Computed values

compound, symmetry, case, functional, density of states within about 0.4 eV of the Fermi level [states/eV per atom]
L12 NbRu3, Pm-3m, "Al substituting for Nb, 25% Al", HSE06, 0.815